| Crystal | Space group | Case | Functional | Remark | Result |
|---|---|---|---|---|---|
| InB<sub>5</sub>N<sub>6</sub> | Cm, #8 | - | PBEsol | doubtful | m<sub>h</sub>* (harmonic average over directions) 0.963 mₑ |
| GeBi<sub>2</sub>Sb<sub>2</sub>Te<sub>7</sub> | P3m1, #156 | - | PBEsol | doubtful: the gap is so narrow that the bands may be inverted | m<sub>h</sub>* (harmonic average over directions) 0.071 mₑ |
| demicheleite-(Br) (BiSBr) | Pnma | +2.25% uniaxial strain along [010] | PBE+D3 | - | m<sub>h</sub>* (harmonic average over directions) 0.750 mₑ |
| AlGaO<sub>3</sub> | Cm, #8 | - | SCAN | doubtful | m<sub>h</sub>* (harmonic average over directions) 2.962 mₑ |
| ordered Sn<sub>0.5</sub>Si<sub>0.5</sub>O<sub>2</sub> | P2, #3 | -1.5% uniaxial strain parallel to [100] | PBE+D3(BJ) | - | m<sub>h</sub>* (harmonic average over directions) 4.235 mₑ |
| MgCd2ZnTe4 | Cm | - | PBE | - | m<sub>h</sub>* (harmonic average over directions) 0.217 mₑ; isotropic shear modulus μ (Hill approximation) 14.03 GPa; E<sub>Hill</sub> 37.62 GPa; VRH Poisson's ratio 0.341; v<sub>L</sub> (polycrystal) 3.382 km s⁻¹ |
| ordered In<sub>0.5</sub>Ga<sub>0.5</sub>AlO<sub>3</sub> | R3, #146 | - | revPBE | - | m<sub>h</sub>* (harmonic average over directions) 1.838 mₑ |
| ordered Ge<sub>0.125</sub>Si<sub>0.875</sub>C | P3m1, #156 | - | PBE | - | m<sub>h</sub>* (harmonic average over directions) 0.622 mₑ |
| SnPb2SeTe2 | Imm2 | - | PBE | - | m<sub>h</sub>* (harmonic average over directions) 0.232 mₑ |
| tetragonal perovskite rubidium tantalate | P4mm, #99 | - | PBE | doubtful | m<sub>h</sub>* (harmonic average over directions) 1.545 mₑ |
| Fe2Se3O9 | P63/m | +3% uniaxial strain along [0001], other dimensions held | r2SCAN | not the ground state; doubtful | m<sub>h</sub>* (harmonic average over directions) 3.356 mₑ |
| In3Al3P2As4 | Cm | +0.8% biaxial strain in the (010) plane | PBEsol+D3 | - | m<sub>h</sub>* (harmonic average over directions) 0.165 mₑ |
| ordered Si<sub>0.5</sub>Ge<sub>0.5</sub> | Cm, #8 | +0.8% uniaxial strain parallel to [010] | LDA | - | m<sub>h</sub>* (harmonic average over directions) 0.119 mₑ |
| Sr2HfTiO6 | Pmm2 | - | PBEsol | doubtful | m<sub>h</sub>* (harmonic average over directions) 1.305 mₑ |
| magnesium orthogermanate (Mg<sub>2</sub>GeO<sub>4</sub>) | P-3m1, #164 | - | PBE | doubtful | m<sub>h</sub>* (harmonic average over directions) 4.615 mₑ |
| ordered Na<sub>0.6</sub>Li<sub>0.4</sub>F | R-3m, #166 | +4.5% uniaxial strain parallel to [0001] | PBE | - | m<sub>h</sub>* (harmonic average over directions) 2.721 mₑ |